[DD-PBE0 on HSE06 geometries] wurtzite AlN in P63mc, O on N's site next to Si on Al's site, charge +1, spin 1/2, about Cs symmetry, nucleus: Al with 4 N at 1.87 to 1.92 Å, 3.02 Å from the atom with the most spin, mean of 2 alike (remark: this charge is never the stable one): quadrupole coupling eQVzz/h of ²⁷Al = 4.20 MHz, net spin on the atom (in its Voronoi cell) = 0.013 electrons
[PBEsol on HSE06 geometries] alpha-Al2O3 in R-3c, rhombohedral, complex of a Mg atom occupying an Al lattice site and a Mg atom occupying an Al lattice site (Mg_Al–Mg_Al), charge 0, spin 1, about Ci symmetry, nucleus: Al with 6 O at 1.83 to 1.98 Å, 1.96 Å from the atom with the most spin, mean of 2 alike: quadrupole coupling eQVzz/h of ²⁷Al = 3.04 MHz, net spin on the atom (in its Voronoi cell) = -0.003 electrons
[r2SCAN on HSE06 geometries] cubic Y2O3 in Ia-3, Al on Y's site next to N on O's site, charge +2, spin 1/2, on the Y site with 6 O at a mean 2.28 Å, about C1 symmetry, nucleus: Al with 3 O at 1.78 to 1.81 Å and 1 N at 1.92 Å, part of the defect, 1.92 Å from the atom with the most spin (remark: the sign means little, as η is near 1): quadrupole coupling eQVzz/h of ²⁷Al = -5.80 MHz
[DD-PBE0 on HSE06 geometries] zircon-type ZrSiO4, complex of an O vacancy and an Al atom occupying a Si lattice site (V_O–Al_Si), charge 0, spin 1/2, about Cs symmetry, nucleus: Al with 3 O at 1.71 to 1.72 Å, part of the defect and with the most spin: quadrupole coupling eQVzz/h of ²⁷Al = 14.5 MHz, net spin on the atom (in its Voronoi cell) = 0.395 electrons